Relaxed structures from a DFT study of a neutral Te atom on Ge's site in clean Ge(001)-2×1, strained by −3.0% in its plane

They can include metastable forms and reference structures, such as a clean host or a free molecule. Learned potentials proposed many of the starting structures, and made any amorphous part.

A slab (Ge111H16Te), relaxed in r2SCAN+rVV10 with the first 32 atoms held:
128
Lattice="10.975 0 0 0 10.975 0 0 0 32.5" pbc="T T F"
H 3.304 0.56 6
H 8.791 0.56 6
H 4.928 2.184 6
H 10.415 2.184 6
H 0.56 3.304 6
H 6.047 3.304 6
H 2.184 4.928 6
H 7.671 4.928 6
H 3.304 6.047 6
H 8.791 6.047 6
H 4.928 7.671 6
H 10.415 7.671 6
H 0.56 8.791 6
H 6.047 8.791 6
H 2.184 10.415 6
H 7.671 10.415 6
Ge 4.116 1.372 7.026
Ge 9.603 1.372 7.026
Ge 1.372 4.116 7.026
Ge 6.859 4.116 7.026
Ge 4.116 6.859 7.026
Ge 9.603 6.859 7.026
Ge 1.372 9.603 7.026
Ge 6.859 9.603 7.026
Ge 0 0 8.47
Ge 5.487 0 8.47
Ge 2.744 2.744 8.47
Ge 8.231 2.744 8.47
Ge 0 5.487 8.47
Ge 5.487 5.487 8.47
Ge 2.744 8.231 8.47
Ge 8.231 8.231 8.47
Ge 1.372 1.372 9.902
Ge 6.859 1.372 9.912
Ge 4.115 4.115 9.91
Ge 9.603 4.115 9.905
Ge 1.372 6.859 9.912
Ge 6.86 6.86 9.901
Ge 4.115 9.603 9.905
Ge 9.603 9.603 9.91
Ge 2.742 0.001 11.341
Ge 0.001 2.742 11.341
Ge 8.229 5.49 11.341
Ge 5.49 8.229 11.341
Ge 5.485 2.743 11.356
Ge 2.743 5.485 11.356
Ge 10.974 8.231 11.355
Ge 8.231 10.974 11.355
Ge 4.106 1.367 12.794
Ge 9.611 1.374 12.791
Ge 1.367 4.106 12.794
Ge 6.861 4.125 12.789
Ge 4.125 6.861 12.789
Ge 9.597 6.853 12.792
Ge 1.374 9.611 12.791
Ge 6.853 9.597 12.792
Ge 0.007 0.006 14.242
Ge 2.732 2.732 14.243
Ge 8.241 2.757 14.222
Ge 5.488 5.488 14.243
Ge 10.965 5.476 14.234
Ge 2.757 8.241 14.222
Ge 8.223 8.223 14.237
Ge 5.476 10.965 14.234
Ge 6.859 1.382 15.637
Ge 1.382 6.859 15.637
Ge 1.369 1.369 15.714
Ge 4.109 4.109 15.672
Ge 9.604 4.107 15.7
Ge 6.857 6.857 15.701
Ge 4.107 9.604 15.7
Ge 9.6 9.6 15.663
Ge 8.226 0.019 17.078
Ge 5.483 2.725 17.097
Ge 2.725 5.484 17.097
Ge 8.227 5.479 17.15
Ge 0.02 8.227 17.078
Ge 5.479 8.227 17.15
Ge 10.966 2.74 17.167
Ge 2.74 10.966 17.167
Ge 9.665 6.846 18.542
Ge 6.846 9.664 18.542
Ge 9.571 1.343 18.581
Ge 4.141 1.375 18.586
Ge 1.376 4.141 18.585
Ge 6.854 4.066 18.569
Ge 4.066 6.854 18.569
Ge 1.344 9.571 18.582
Ge 8.369 8.368 19.879
Ge 8.184 2.688 20.043
Ge 2.77 2.771 20.002
Ge 5.344 5.344 19.969
Ge 2.688 8.185 20.045
Ge 10.929 10.93 20.026
Ge 5.518 0.025 20.067
Ge 0.027 5.517 20.066
Ge 1.368 1.371 21.361
Ge 9.607 4.071 21.394
Ge 4.069 9.609 21.397
Te 6.873 6.882 21.469
Ge 6.856 1.365 21.602
Ge 4.067 4.067 21.619
Ge 1.366 6.856 21.602
Ge 9.594 9.594 21.588
Ge 10.949 2.676 22.807
Ge 2.673 10.953 22.806
Ge 5.44 2.689 23.087
Ge 8.346 5.206 23.103
Ge 2.69 5.44 23.088
Ge 10.936 8.201 23.071
Ge 5.196 8.354 23.117
Ge 8.201 10.936 23.071
Ge 4.101 1.156 24.436
Ge 9.714 1.319 24.404
Ge 1.155 4.103 24.437
Ge 1.32 9.713 24.403
Ge 9.64 6.716 24.529
Ge 6.718 9.644 24.534
Ge 6.713 4.141 24.574
Ge 4.139 6.708 24.581
Ge 1.988 1.99 25.23
Ge 7.481 7.482 25.263
Ge 8.809 3.312 25.436
Ge 3.311 8.807 25.437
Ge 0.318 0.317 26.063
Ge 10.55 5.025 26.144
Ge 5.021 10.552 26.145
Ge 5.822 5.818 26.18

A slab (Ge111H16Te), relaxed in r2SCAN+rVV10 with the first 32 atoms held:
128
Lattice="10.975 0 0 0 10.975 0 0 0 32.5" pbc="T T F"
H 3.304 0.56 6
H 8.791 0.56 6
H 4.928 2.184 6
H 10.415 2.184 6
H 0.56 3.304 6
H 6.047 3.304 6
H 2.184 4.928 6
H 7.671 4.928 6
H 3.304 6.047 6
H 8.791 6.047 6
H 4.928 7.671 6
H 10.415 7.671 6
H 0.56 8.791 6
H 6.047 8.791 6
H 2.184 10.415 6
H 7.671 10.415 6
Ge 4.116 1.372 7.026
Ge 9.603 1.372 7.026
Ge 1.372 4.116 7.026
Ge 6.859 4.116 7.026
Ge 4.116 6.859 7.026
Ge 9.603 6.859 7.026
Ge 1.372 9.603 7.026
Ge 6.859 9.603 7.026
Ge 0 0 8.47
Ge 5.487 0 8.47
Ge 2.744 2.744 8.47
Ge 8.231 2.744 8.47
Ge 0 5.487 8.47
Ge 5.487 5.487 8.47
Ge 2.744 8.231 8.47
Ge 8.231 8.231 8.47
Ge 1.372 1.372 9.903
Ge 6.859 1.372 9.911
Ge 4.115 4.115 9.911
Ge 9.603 4.115 9.905
Ge 1.372 6.859 9.911
Ge 6.86 6.86 9.902
Ge 4.115 9.603 9.905
Ge 9.603 9.603 9.91
Ge 2.742 0.001 11.342
Ge 0.001 2.742 11.342
Ge 8.23 5.489 11.341
Ge 5.489 8.23 11.341
Ge 8.232 0 11.355
Ge 5.486 2.743 11.356
Ge 2.743 5.486 11.356
Ge 0 8.232 11.355
Ge 4.107 1.366 12.794
Ge 9.611 1.375 12.791
Ge 1.366 4.107 12.794
Ge 6.862 4.123 12.789
Ge 4.123 6.862 12.789
Ge 9.597 6.854 12.791
Ge 1.375 9.611 12.791
Ge 6.854 9.597 12.791
Ge 0.009 0.009 14.241
Ge 2.733 2.733 14.241
Ge 8.24 2.755 14.225
Ge 5.491 5.491 14.239
Ge 10.962 5.475 14.233
Ge 2.755 8.24 14.225
Ge 8.226 8.226 14.236
Ge 5.475 10.962 14.233
Ge 6.859 1.375 15.639
Ge 1.375 6.859 15.639
Ge 1.371 1.371 15.714
Ge 4.112 4.113 15.666
Ge 9.603 4.107 15.703
Ge 6.859 6.859 15.698
Ge 4.107 9.603 15.703
Ge 9.603 9.604 15.663
Ge 8.232 0.019 17.083
Ge 5.482 2.724 17.089
Ge 2.724 5.482 17.089
Ge 8.226 5.483 17.149
Ge 0.019 8.232 17.083
Ge 5.483 8.226 17.149
Ge 10.969 2.741 17.168
Ge 2.741 10.969 17.168
Ge 9.665 6.846 18.546
Ge 6.847 9.665 18.546
Ge 9.576 1.346 18.586
Ge 4.142 1.382 18.583
Ge 1.382 4.142 18.583
Ge 6.857 4.059 18.56
Ge 4.059 6.857 18.56
Ge 1.347 9.576 18.586
Ge 5.321 5.32 19.945
Ge 8.387 8.388 19.892
Ge 8.194 2.7 20.047
Ge 2.767 2.767 20.008
Ge 2.7 8.194 20.047
Ge 10.937 10.937 20.034
Ge 5.528 0.045 20.06
Ge 0.045 5.528 20.06
Ge 1.372 1.372 21.38
Ge 9.622 4.09 21.386
Te 6.868 6.869 21.417
Ge 4.09 9.623 21.387
Ge 6.865 1.378 21.604
Ge 4.064 4.064 21.626
Ge 1.378 6.865 21.604
Ge 9.608 9.608 21.609
Ge 10.953 2.694 22.818
Ge 2.693 10.953 22.818
Ge 5.455 2.702 23.093
Ge 8.35 5.27 23.06
Ge 2.701 5.455 23.093
Ge 10.961 8.215 23.082
Ge 5.27 8.351 23.061
Ge 8.215 10.962 23.082
Ge 4.12 1.165 24.443
Ge 9.718 1.351 24.425
Ge 1.164 4.12 24.443
Ge 1.349 9.719 24.424
Ge 6.774 4.154 24.542
Ge 9.665 6.727 24.53
Ge 4.154 6.773 24.541
Ge 6.728 9.666 24.531
Ge 1.994 1.994 25.231
Ge 7.493 7.493 25.24
Ge 8.787 3.279 25.575
Ge 3.282 8.789 25.568
Ge 0.325 0.326 26.056
Ge 10.568 5.048 26.148
Ge 5.833 5.832 26.113
Ge 5.049 10.569 26.148

A slab (Ge111H16Te), relaxed in r2SCAN+rVV10 with the first 32 atoms held:
128
Lattice="10.975 0 0 0 10.975 0 0 0 32.5" pbc="T T F"
H 3.304 0.56 6
H 8.791 0.56 6
H 4.928 2.184 6
H 10.415 2.184 6
H 0.56 3.304 6
H 6.047 3.304 6
H 2.184 4.928 6
H 7.671 4.928 6
H 3.304 6.047 6
H 8.791 6.047 6
H 4.928 7.671 6
H 10.415 7.671 6
H 0.56 8.791 6
H 6.047 8.791 6
H 2.184 10.415 6
H 7.671 10.415 6
Ge 4.116 1.372 7.026
Ge 9.603 1.372 7.026
Ge 1.372 4.116 7.026
Ge 6.859 4.116 7.026
Ge 4.116 6.859 7.026
Ge 9.603 6.859 7.026
Ge 1.372 9.603 7.026
Ge 6.859 9.603 7.026
Ge 0 0 8.47
Ge 5.487 0 8.47
Ge 2.744 2.744 8.47
Ge 8.231 2.744 8.47
Ge 0 5.487 8.47
Ge 5.487 5.487 8.47
Ge 2.744 8.231 8.47
Ge 8.231 8.231 8.47
Ge 1.37 1.374 9.903
Ge 6.86 1.371 9.911
Ge 4.116 4.115 9.908
Ge 9.604 4.115 9.905
Ge 1.372 6.859 9.911
Ge 6.858 6.861 9.902
Ge 4.116 9.601 9.908
Ge 9.603 9.603 9.909
Ge 2.741 0.004 11.341
Ge -0.001 2.742 11.346
Ge 8.23 5.491 11.338
Ge 5.49 8.227 11.349
Ge 5.487 2.745 11.353
Ge 2.746 5.486 11.353
Ge 0.001 8.234 11.352
Ge 8.233 10.974 11.355
Ge 4.108 1.37 12.789
Ge 9.608 1.372 12.796
Ge 1.372 4.108 12.791
Ge 6.863 4.125 12.786
Ge 4.123 6.855 12.797
Ge 9.596 6.859 12.785
Ge 1.374 9.614 12.79
Ge 6.86 9.597 12.795
Ge 0.005 0.004 14.246
Ge 2.734 2.732 14.242
Ge 8.236 2.758 14.227
Ge 5.494 5.479 14.247
Ge 10.969 5.486 14.22
Ge 8.23 8.223 14.242
Ge 2.759 8.25 14.223
Ge 5.479 10.97 14.227
Ge 6.846 1.386 15.646
Ge 1.369 6.878 15.631
Ge 1.374 1.365 15.711
Ge 4.116 4.097 15.679
Ge 9.613 4.116 15.68
Ge 6.856 6.86 15.7
Ge 4.118 9.611 15.698
Ge 9.601 9.603 15.679
Ge 8.214 0.025 17.085
Ge 5.463 2.697 17.132
Ge 10.974 2.751 17.145
Ge 2.738 5.512 17.064
Ge 8.239 5.479 17.131
Ge 0.031 8.244 17.104
Ge 5.493 8.245 17.151
Ge 2.752 10.97 17.17
Ge 1.409 4.15 18.533
Ge 6.876 4.053 18.542
Ge 9.666 6.843 18.539
Ge 9.579 1.358 18.556
Ge 4.07 6.871 18.55
Ge 1.391 9.574 18.61
Ge 6.851 9.671 18.573
Ge 4.136 1.33 18.651
Ge 5.4 5.382 19.902
Ge 8.387 8.368 19.905
Ge 10.96 -0.001 19.992
Ge 8.175 2.666 20.033
Ge 2.782 2.821 20.001
Ge 0.07 5.512 20.009
Ge 2.735 8.183 20.098
Ge 5.488 10.92 20.162
Ge 1.316 1.477 21.345
Ge 9.569 4.146 21.308
Te 6.661 7.117 21.413
Ge 6.824 1.371 21.61
Ge 4.112 4.154 21.558
Ge 1.376 6.834 21.589
Ge 4.064 9.535 21.611
Ge 9.642 9.657 21.563
Ge 2.701 0.161 22.77
Ge 10.86 2.773 22.807
Ge 8.297 5.545 22.777
Ge 5.461 2.8 23.044
Ge 0.024 8.266 23.021
Ge 2.81 5.548 23.092
Ge 8.178 10.92 23.059
Ge 4.79 8.592 23.877
Ge 6.866 4.348 24.298
Ge 1.416 9.77 24.341
Ge 4.052 1.349 24.394
Ge 9.411 1.584 24.437
Ge 1.455 3.921 24.353
Ge 9.503 6.939 24.4
Ge 6.973 9.486 24.665
Ge 10.324 4.783 25.157
Ge 6.046 6.462 25.249
Ge 0.611 0.867 25.258
Ge 3.613 6.547 25.306
Ge 3.166 8.966 25.934
Ge 5.125 10.644 25.871
Ge 2.445 2.394 26.045
Ge 8.458 3.325 25.97
Ge 7.983 7.83 26.213

A slab (Ge111H16Te), relaxed in r2SCAN+rVV10 with the first 32 atoms held:
128
Lattice="10.975 0 0 0 10.975 0 0 0 32.5" pbc="T T F"
H 3.304 0.56 6
H 8.791 0.56 6
H 4.928 2.184 6
H 10.415 2.184 6
H 0.56 3.304 6
H 6.047 3.304 6
H 2.184 4.928 6
H 7.671 4.928 6
H 3.304 6.047 6
H 8.791 6.047 6
H 4.928 7.671 6
H 10.415 7.671 6
H 0.56 8.791 6
H 6.047 8.791 6
H 2.184 10.415 6
H 7.671 10.415 6
Ge 4.116 1.372 7.026
Ge 9.603 1.372 7.026
Ge 1.372 4.116 7.026
Ge 6.859 4.116 7.026
Ge 4.116 6.859 7.026
Ge 9.603 6.859 7.026
Ge 1.372 9.603 7.026
Ge 6.859 9.603 7.026
Ge 0 0 8.47
Ge 5.487 0 8.47
Ge 2.744 2.744 8.47
Ge 8.231 2.744 8.47
Ge 0 5.487 8.47
Ge 5.487 5.487 8.47
Ge 2.744 8.231 8.47
Ge 8.231 8.231 8.47
Ge 1.374 1.37 9.906
Ge 6.859 1.373 9.91
Ge 4.118 4.115 9.91
Ge 9.601 4.116 9.904
Ge 1.371 6.86 9.912
Ge 6.859 6.859 9.904
Ge 4.113 9.604 9.906
Ge 9.604 9.602 9.912
Ge 10.972 2.742 11.339
Ge 8.234 5.491 11.345
Ge 5.485 8.23 11.34
Ge 8.232 0.002 11.353
Ge 5.484 2.739 11.357
Ge 2.747 5.488 11.352
Ge 0.001 8.232 11.361
Ge 2.742 10.973 11.351
Ge 4.111 1.365 12.802
Ge 9.616 1.368 12.794
Ge 1.367 4.11 12.78
Ge 6.863 4.121 12.788
Ge 4.115 6.87 12.795
Ge 9.599 6.855 12.801
Ge 1.375 9.607 12.806
Ge 6.851 9.601 12.785
Ge 2.716 2.728 14.232
Ge 8.243 2.752 14.223
Ge 0.013 5.487 14.235
Ge 5.495 5.496 14.23
Ge 8.228 8.241 14.232
Ge 5.473 10.952 14.244
Ge 0.007 0.007 14.257
Ge 2.752 8.239 14.251
Ge 6.897 1.342 15.647
Ge 4.07 4.149 15.642
Ge 1.372 1.368 15.728
Ge 9.648 4.078 15.684
Ge 1.376 6.865 15.685
Ge 6.828 6.898 15.689
Ge 4.111 9.599 15.73
Ge 9.6 9.603 15.684
Ge 5.345 2.611 16.984
Ge 8.371 5.615 17.041
Ge 2.725 5.483 17.14
Ge 0.001 8.235 17.123
Ge 8.226 10.96 17.138
Ge 0.011 2.738 17.201
Ge 5.485 8.24 17.2
Ge 2.733 10.964 17.19
Ge 9.61 1.311 18.604
Ge 1.385 4.137 18.627
Te 6.83 4.096 18.622
Ge 4.068 6.855 18.604
Ge 1.337 9.582 18.624
Ge 6.872 9.628 18.624
Ge 4.116 1.362 18.652
Ge 9.658 6.899 18.656
Ge 5.533 0.029 20.097
Ge 2.752 2.765 20.069
Ge 0.056 5.522 20.102
Ge 2.708 8.216 20.074
Ge 8.248 8.264 20.062
Ge 10.936 10.919 20.107
Ge 8.363 2.585 20.237
Ge 5.29 5.585 20.265
Ge 4.112 9.598 21.448
Ge 1.371 1.364 21.454
Ge 9.648 4.146 21.52
Ge 6.898 6.886 21.495
Ge 1.388 6.88 21.638
Ge 9.577 9.577 21.636
Ge 6.846 1.347 21.684
Ge 4.04 4.055 21.694
Ge 0.025 2.72 22.923
Ge 8.221 5.473 22.926
Ge 5.477 8.239 22.895
Ge 2.742 10.965 22.874
Ge 10.964 8.222 23.122
Ge 8.232 10.947 23.149
Ge 5.483 2.738 23.159
Ge 2.708 5.49 23.151
Ge 4.118 1.216 24.489
Ge 9.743 1.329 24.507
Ge 1.21 4.158 24.544
Ge 6.823 4.248 24.523
Ge 9.63 6.716 24.511
Ge 4.258 6.818 24.493
Ge 6.702 9.631 24.518
Ge 1.326 9.749 24.477
Ge 3.414 8.911 25.331
Ge 2.049 2.067 25.385
Ge 8.903 3.403 25.396
Ge 7.54 7.546 25.373
Ge 0.371 0.355 26.157
Ge 10.571 5.114 26.182
Ge 5.851 5.861 26.161
Ge 5.082 10.597 26.154

A slab (Ge111H16Te, net moment 1 μB), relaxed in r2SCAN+rVV10 with the first 32 atoms held:
128
Lattice="10.975 0 0 0 10.975 0 0 0 32.5" pbc="T T F"
H 3.304 0.56 6
H 8.791 0.56 6
H 4.928 2.184 6
H 10.415 2.184 6
H 0.56 3.304 6
H 6.047 3.304 6
H 2.184 4.928 6
H 7.671 4.928 6
H 3.304 6.047 6
H 8.791 6.047 6
H 4.928 7.671 6
H 10.415 7.671 6
H 0.56 8.791 6
H 6.047 8.791 6
H 2.184 10.415 6
H 7.671 10.415 6
Ge 4.116 1.372 7.026
Ge 9.603 1.372 7.026
Ge 1.372 4.116 7.026
Ge 6.859 4.116 7.026
Ge 4.116 6.859 7.026
Ge 9.603 6.859 7.026
Ge 1.372 9.603 7.026
Ge 6.859 9.603 7.026
Ge 0 0 8.47
Ge 5.487 0 8.47
Ge 2.744 2.744 8.47
Ge 8.231 2.744 8.47
Ge 0 5.487 8.47
Ge 5.487 5.487 8.47
Ge 2.744 8.231 8.47
Ge 8.231 8.231 8.47
Ge 1.374 1.37 9.905
Ge 6.859 1.373 9.911
Ge 4.118 4.114 9.909
Ge 9.602 4.115 9.904
Ge 1.371 6.86 9.912
Ge 6.858 6.86 9.903
Ge 4.113 9.605 9.906
Ge 9.604 9.602 9.911
Ge 10.972 2.739 11.338
Ge 8.231 5.489 11.343
Ge 5.483 8.228 11.34
Ge 8.231 0 11.351
Ge 5.48 2.737 11.358
Ge 2.747 5.486 11.351
Ge 10.973 8.23 11.361
Ge 2.739 10.971 11.351
Ge 4.106 1.362 12.804
Ge 9.614 1.367 12.792
Ge 1.368 4.108 12.779
Ge 6.86 4.119 12.787
Ge 4.113 6.869 12.795
Ge 9.594 6.852 12.8
Ge 1.372 9.605 12.805
Ge 6.85 9.599 12.784
Ge 2.712 2.724 14.237
Ge 8.236 2.746 14.221
Ge 0.007 5.481 14.229
Ge 5.492 5.493 14.231
Ge 2.744 8.233 14.25
Ge 8.224 8.238 14.234
Ge 5.466 10.945 14.243
Ge 0.002 0.003 14.256
Ge 6.889 1.336 15.644
Ge 4.07 4.145 15.643
Ge 1.365 1.363 15.731
Ge 9.642 4.072 15.678
Ge 1.365 6.857 15.68
Ge 6.823 6.896 15.691
Ge 4.102 9.593 15.729
Ge 9.596 9.598 15.683
Ge 5.335 2.598 16.985
Ge 8.366 5.607 17.035
Ge 2.713 5.475 17.133
Ge 10.969 8.226 17.12
Ge 8.215 10.952 17.134
Ge 10.973 2.732 17.2
Ge 5.47 8.23 17.202
Ge 2.723 10.955 17.191
Ge 9.593 1.305 18.6
Ge 1.378 4.127 18.623
Te 6.815 4.09 18.613
Ge 4.046 6.846 18.602
Ge 1.326 9.573 18.625
Ge 6.859 9.621 18.62
Ge 4.097 1.357 18.654
Ge 9.646 6.893 18.65
Ge 5.51 0.015 20.092
Ge 2.729 2.75 20.077
Ge 0.042 5.508 20.092
Ge 2.687 8.198 20.079
Ge 8.23 8.252 20.058
Ge 10.916 10.907 20.103
Ge 8.331 2.566 20.232
Ge 5.258 5.558 20.258
Ge 4.081 9.599 21.445
Ge 1.344 1.347 21.458
Ge 9.636 4.121 21.495
Ge 6.865 6.869 21.471
Ge 1.368 6.86 21.638
Ge 9.556 9.566 21.63
Ge 6.809 1.336 21.683
Ge 4.011 4.039 21.705
Ge 10.973 2.709 22.922
Ge 8.196 5.451 22.885
Ge 5.446 8.22 22.878
Ge 2.723 10.965 22.885
Ge 10.952 8.22 23.111
Ge 8.214 10.944 23.138
Ge 5.439 2.706 23.171
Ge 2.665 5.461 23.168
Ge 4.039 1.226 24.513
Ge 9.748 1.285 24.513
Ge 1.2 4.083 24.548
Ge 6.814 4.222 24.491
Ge 9.615 6.693 24.472
Ge 4.221 6.811 24.482
Ge 6.663 9.64 24.499
Ge 1.288 9.758 24.483
Ge 8.907 3.388 25.346
Ge 7.497 7.519 25.268
Ge 3.392 8.917 25.313
Ge 2.113 2.138 25.683
Ge 10.554 5.097 26.149
Ge 5.839 5.844 26.124
Ge 5.054 10.598 26.14
Ge 0.345 0.331 26.197

A slab (Ge111H16Te), relaxed in r2SCAN+rVV10 with the first 32 atoms held:
128
Lattice="10.975 0 0 0 10.975 0 0 0 32.5" pbc="T T F"
H 3.304 0.56 6
H 8.791 0.56 6
H 4.928 2.184 6
H 10.415 2.184 6
H 0.56 3.304 6
H 6.047 3.304 6
H 2.184 4.928 6
H 7.671 4.928 6
H 3.304 6.047 6
H 8.791 6.047 6
H 4.928 7.671 6
H 10.415 7.671 6
H 0.56 8.791 6
H 6.047 8.791 6
H 2.184 10.415 6
H 7.671 10.415 6
Ge 4.116 1.372 7.026
Ge 9.603 1.372 7.026
Ge 1.372 4.116 7.026
Ge 6.859 4.116 7.026
Ge 4.116 6.859 7.026
Ge 9.603 6.859 7.026
Ge 1.372 9.603 7.026
Ge 6.859 9.603 7.026
Ge 0 0 8.47
Ge 5.487 0 8.47
Ge 2.744 2.744 8.47
Ge 8.231 2.744 8.47
Ge 0 5.487 8.47
Ge 5.487 5.487 8.47
Ge 2.744 8.231 8.47
Ge 8.231 8.231 8.47
Ge 1.373 1.369 9.906
Ge 6.859 1.374 9.91
Ge 4.117 4.115 9.91
Ge 9.603 4.116 9.904
Ge 1.371 6.86 9.912
Ge 6.86 6.857 9.904
Ge 4.114 9.605 9.906
Ge 9.604 9.602 9.912
Ge -0.001 2.742 11.34
Ge 8.235 5.49 11.345
Ge 5.486 8.228 11.338
Ge 8.232 0.003 11.352
Ge 5.484 2.74 11.357
Ge 2.746 5.488 11.353
Ge 0.002 8.233 11.361
Ge 2.742 10.973 11.351
Ge 4.109 1.367 12.802
Ge 9.614 1.372 12.795
Ge 1.369 4.109 12.785
Ge 6.865 4.12 12.788
Ge 4.112 6.873 12.794
Ge 9.599 6.856 12.801
Ge 1.377 9.607 12.806
Ge 6.854 9.597 12.78
Ge 2.72 2.73 14.243
Ge 8.24 2.752 14.23
Ge 0.01 5.485 14.233
Ge 5.496 5.499 14.224
Ge 8.231 8.245 14.236
Ge 5.472 10.947 14.231
Ge 0.008 0.009 14.25
Ge 2.751 8.239 14.256
Ge 6.893 1.326 15.64
Ge 4.085 4.154 15.647
Ge 1.368 1.368 15.73
Ge 9.641 4.085 15.69
Ge 1.372 6.857 15.684
Ge 6.821 6.904 15.686
Ge 4.112 9.604 15.728
Ge 9.608 9.608 15.685
Ge 5.355 2.601 16.982
Ge 8.359 5.627 17.044
Ge 2.729 5.483 17.139
Ge 0.004 8.234 17.123
Ge 8.226 10.957 17.139
Ge 0.009 2.742 17.2
Ge 5.482 8.243 17.201
Ge 2.732 10.965 17.19
Ge 9.598 1.326 18.603
Ge 4.105 1.374 18.65
Ge 1.396 4.13 18.624
Te 6.835 4.088 18.623
Ge 4.054 6.869 18.605
Ge 1.35 9.571 18.625
Ge 6.88 9.619 18.628
Ge 9.642 6.917 18.656
Ge 5.508 0.012 20.069
Ge 2.774 2.792 20.096
Ge 0.033 5.508 20.062
Ge 2.688 8.195 20.108
Ge 8.265 8.29 20.103
Ge 10.959 10.942 20.074
Ge 5.327 5.626 20.24
Ge 8.33 2.55 20.263
Ge 1.364 1.375 21.446
Ge 9.626 4.162 21.494
Ge 6.885 6.915 21.522
Ge 4.105 9.609 21.455
Ge 1.346 6.838 21.637
Ge 9.623 9.623 21.638
Ge 6.798 1.301 21.693
Ge 4.089 4.106 21.685
Ge 2.728 0.004 22.873
Ge 0.005 2.742 22.893
Ge 8.211 5.483 22.925
Ge 5.46 8.266 22.929
Ge 2.715 5.492 23.15
Ge 10.965 8.223 23.122
Ge 5.48 2.742 23.159
Ge 8.233 10.944 23.152
Ge 3.959 1.373 24.486
Ge 9.564 1.518 24.489
Ge 1.401 3.96 24.52
Ge 6.99 4.083 24.523
Ge 9.458 6.887 24.508
Ge 4.071 7.002 24.509
Ge 1.517 9.56 24.478
Ge 6.903 9.447 24.551
Ge 0.681 0.675 25.33
Ge 10.288 4.796 25.369
Ge 6.145 6.161 25.401
Ge 4.811 10.282 25.389
Ge 2.369 2.341 26.154
Ge 8.605 3.109 26.158
Ge 7.86 7.828 26.183
Ge 3.097 8.604 26.16

A slab (Ge111H16Te, net moment 1 μB), relaxed in r2SCAN+rVV10 with the first 32 atoms held:
128
Lattice="10.975 0 0 0 10.975 0 0 0 32.5" pbc="T T F"
H 3.304 0.56 6
H 8.791 0.56 6
H 4.928 2.184 6
H 10.415 2.184 6
H 0.56 3.304 6
H 6.047 3.304 6
H 2.184 4.928 6
H 7.671 4.928 6
H 3.304 6.047 6
H 8.791 6.047 6
H 4.928 7.671 6
H 10.415 7.671 6
H 0.56 8.791 6
H 6.047 8.791 6
H 2.184 10.415 6
H 7.671 10.415 6
Ge 4.116 1.372 7.026
Ge 9.603 1.372 7.026
Ge 1.372 4.116 7.026
Ge 6.859 4.116 7.026
Ge 4.116 6.859 7.026
Ge 9.603 6.859 7.026
Ge 1.372 9.603 7.026
Ge 6.859 9.603 7.026
Ge 0 0 8.47
Ge 5.487 0 8.47
Ge 2.744 2.744 8.47
Ge 8.231 2.744 8.47
Ge 0 5.487 8.47
Ge 5.487 5.487 8.47
Ge 2.744 8.231 8.47
Ge 8.231 8.231 8.47
Ge 1.373 1.369 9.906
Ge 6.858 1.374 9.909
Ge 4.117 4.115 9.911
Ge 9.603 4.115 9.903
Ge 1.37 6.861 9.911
Ge 6.859 6.858 9.904
Ge 4.114 9.605 9.905
Ge 9.604 9.602 9.912
Ge 10.972 2.74 11.34
Ge 8.233 5.487 11.343
Ge 5.483 8.228 11.338
Ge 8.23 0.003 11.351
Ge 5.481 2.737 11.358
Ge 2.744 5.487 11.352
Ge -0.001 8.23 11.361
Ge 2.74 10.971 11.351
Ge 4.106 1.363 12.804
Ge 9.613 1.369 12.795
Ge 1.368 4.106 12.783
Ge 6.863 4.117 12.787
Ge 4.11 6.871 12.793
Ge 9.596 6.851 12.8
Ge 1.374 9.604 12.805
Ge 6.852 9.598 12.779
Ge 0.003 0.002 14.25
Ge 2.714 2.724 14.243
Ge 8.237 2.749 14.231
Ge 0.007 5.48 14.234
Ge 5.49 5.493 14.222
Ge 8.225 8.239 14.231
Ge 5.467 10.942 14.235
Ge 2.747 8.234 14.256
Ge 6.889 1.325 15.641
Ge 4.08 4.147 15.645
Ge 1.362 1.36 15.729
Ge 9.64 4.079 15.691
Ge 1.368 6.853 15.683
Ge 6.816 6.899 15.68
Ge 4.107 9.596 15.73
Ge 9.602 9.598 15.681
Ge 5.341 2.59 16.982
Ge 8.351 5.621 17.037
Ge 2.721 5.473 17.135
Ge 10.971 8.225 17.121
Ge 8.219 10.946 17.132
Ge 0 2.728 17.202
Ge 5.476 8.231 17.201
Ge 2.723 10.955 17.19
Ge 9.589 1.306 18.602
Ge 1.39 4.117 18.62
Te 6.832 4.072 18.612
Ge 4.05 6.852 18.603
Ge 1.342 9.559 18.625
Ge 6.871 9.611 18.623
Ge 4.101 1.355 18.652
Ge 9.636 6.903 18.651
Ge 2.759 2.767 20.092
Ge 0.022 5.489 20.059
Ge 2.677 8.177 20.105
Ge 8.252 8.274 20.093
Ge 10.94 10.919 20.077
Ge 5.495 10.963 20.075
Ge 5.311 5.589 20.235
Ge 8.303 2.52 20.258
Ge 1.366 1.337 21.442
Ge 9.614 4.127 21.474
Ge 6.864 6.895 21.497
Ge 4.093 9.581 21.46
Ge 1.336 6.816 21.631
Ge 9.604 9.6 21.637
Ge 6.784 1.273 21.704
Ge 4.078 4.068 21.683
Ge 10.967 2.703 22.876
Ge 8.195 5.457 22.888
Ge 5.454 8.234 22.924
Ge 2.733 10.96 22.884
Ge 2.713 5.473 23.138
Ge 10.963 8.212 23.113
Ge 5.449 2.698 23.171
Ge 8.206 10.9 23.165
Ge 3.968 1.301 24.513
Ge 9.556 1.48 24.48
Ge 1.408 3.921 24.498
Ge 6.966 4.073 24.493
Ge 9.436 6.875 24.476
Ge 4.03 7.007 24.512
Ge 6.831 9.435 24.549
Ge 1.528 9.523 24.482
Ge 0.685 0.65 25.314
Ge 10.262 4.756 25.268
Ge 6.131 6.165 25.349
Ge 4.878 10.343 25.669
Ge 2.366 2.314 26.144
Ge 8.588 3.096 26.123
Ge 7.841 7.813 26.155
Ge 3.076 8.58 26.197
